TiCoC [P-62m]
functional: r²SCAN
bulk modulus: 275 GPa

K2NiZr2F12·6H2O [P21/c]
functional: r2SCAN+U shifted to the HSE06 gap
refractive index at long wavelengths: 1.47
electronic permittivity: 2.16
refractive index at 589 nm: 1.48
birefringence at long wavelengths: 0.019
birefringence at 589 nm: 0.020
Abbe number: 79

KSmSiSe4 [P21]
functional: r2SCAN+rVV10
remark: 4f levels left out
energy above hull: 0.0 meV/atom
density: 4.54 g/cm³

hexagonal Ga2CoSc6 [P-62m]
functional: r²SCAN
nearest neighbours (Sc–Co): 2.60 Å
nearest neighbours (Sc–Ga): 2.96 Å

sillenite-type AlBi12O20
functional: r²SCAN
interband ε2 (3 eV): 0.15
interband ε2 (5 eV): 7.6

orthorhombic K2[B(OH)3](C2O4) [Pnma]
functional: r2SCAN+rVV10
elastic constant (C44): 2.2 GPa
elastic constant (C55): 32.1 GPa
elastic constant (C66): 1.0 GPa

rhombohedral Sc3LiBr8 [R-3m]
functional: r2SCAN+rVV10
net moment: 0.17 μB/atom

trigonal YPbLiF6 [P-31c]
functional: r²SCAN
electron density of states mass: 2.4 m_e
effective density of conduction states at 300 K: 9.4e+19 per cm³
distance to the next conduction band: 0.31 eV
hole mass: 1.6 m_e
hole density of states mass: 1.7 m_e
effective density of valence states at 300 K: 5.6e+19 per cm³

MgNi2F6 [P-31m]
functional: r2SCAN+U
mean Bader charge (Mg): 1.81 e
mean Bader charge (Ni): 1.49 e
mean Bader charge (F): -0.80 e

Mg4NiGa [I4/mcm]
functional: r²SCAN
permittivity at 633 nm (ε1): -13
permittivity at 633 nm (ε2): 16

hexagonal Ni2BiSe2 [P6_3/mmc]
functional: HSE
calculated band gap with spin-orbit coupling: 0.00 eV

orthorhombic AlPdCa [Pbcm]
functional: r²SCAN
remark: metallic, and in good metals electrons carry most of the heat
electronic thermal conductivity by Wiedemann Franz at 300 K: 38 W/(m K)
bulk over shear modulus: 2.22
longitudinal sound speed: 4.85 km/s
transverse sound speed: 2.57 km/s
mean sound speed: 2.88 km/s
Debye temperature: 311 K
minimum lattice thermal conductivity: 0.73 W/(m K)